Calculated properties

Within r2SCAN, a FeCo6Al3(10-1) slab (P2_1/m, no. 11) is found to have an E_surf of 2.59 J/m2.